Crystal; Functional; Remark; Formation energy (against HI(g), SiH4(g), CH4(g) and H2(g)) [eV]
cyclo[CH(SiI2)CHCHCHCH] adsorbed on Si-terminated ZrSi2(021) (axes c < a < b); rev-vdW-DF2; "this method missed its lab check; some starts fell apart, so it may be short-lived"; 2.90